Computed values

| compound | symmetry | case | lab value | functional | remark | result |
|---|---|---|---|---|---|---|
| ZnHgI4 | P-4m2 | +2.4% biaxial strain in the (001) plane | - | SCAN | - | calculated minimum direct band gap 1.726 eV |
| YIn2N3 | P-3m1 | - | - | DFT (PBEsol) | - | electron effective mass m* 0.11 m_e |
| α-cristobalite SiO2 | - | - | SiO2 (phase not stated): band gap = 9.0 eV (300 K) | PBE0 | - | calculated energy gap 8.14 eV |
| Ca2TiSnO6 | I4/m | - | - | SCAN | doubtful: it includes the strain energy of another functional's geometry | formation energy -2.99 eV per atom |
| CaMnCO5 | Cm | - | - | r2SCAN meta-GGA | - | net spin moment 0.38 μB/atom |
| GeSi4 | R3m | -1.5% uniaxial strain along [11-20] | - | SevenNet-l3i5 (machine-learned potential) | - | elastic strain energy 1.791 meV/atom; uniaxial tensile stress (negative in compression) -1.809 GPa |
| Ga3AlN3Sb | P3m1 | +1% biaxial strain parallel to (0001) | - | rev-vdW-DF2 | - | lattice parameter along the a axis 3.199 Å; length of lattice vector c 13.91 Å; ρ_calc 5.386 g/cc; mean nearest-neighbour distance 2.045 Å; distance from aluminum to the closest atom in its first coordination shell 1.900 Å; longest center-to-vertex distance in the Al coordination polyhedron 1.931 Å |
| ZnHgSeTe | R3m | - | - | PBE+D3 | - | lowest optical phonon frequency at Γ (imaginary shown as negative) -45.46 cm^-1 |
| Fe3PtNi8 | C2/m | - | - | MACE-MPA-0 (machine-learned potential) | - | lowest optical phonon frequency at Γ (imaginary shown as negative) 102.4 cm^-1 |
| Na3AuO | Pm-3m | - | - | DFT (PBEsol) | - | lowest optical phonon frequency at Γ (imaginary shown as negative) 84.17 cm^-1; ne − no 0.000 |
| beta-Co | - | - | saturation moment per atom = 1.7 μB (fcc, approximate value) | DFT (PBE) | - | net spin moment 1.64 μB/atom |
| h-BN | P63/mmc | uniaxial [1-100] strain of +2% | - | r2SCAN+rVV10 | doubtful | hole eff. mass (directional harmonic avg.) 1.001 m_e |